Simulation summary

## Zr2VRh3 [Immm, No. 71]
r2SCAN meta-GGA results
volume per atom: 16.7 Å³ per atom

## Ag3ClI2 [Imm2, No. 44]
r2SCAN meta-GGA results
volume per atom: 32.3 Å³ per atom